DFT results

compound; space group; theory; result
VCrInCl6; P312; r2SCAN+U+rVV10; "unsigned quadrupole coupling constant (QCC) of Cr 0.978 MHz; max. NQR freq. (Cr) 0.489 MHz; principal EFG component V_zz at the V site 0.57 ×10²¹ V/m²; EFG asymmetry (V) 0.00; unsigned quadrupole coupling constant (QCC) of V 0.720 MHz; max. NQR freq. (V) 0.154 MHz"
Al3CoTi3Ge2; P-62m; r2SCAN; ΔE_f -0.5 eV/atom
CsFeInCl6; C2; r2SCAN+U+rVV10; effective mass of electrons 10.00 m₀
Cr3MoV4; Pmmm; r2SCAN; D(E_F) 0.96 per eV per atom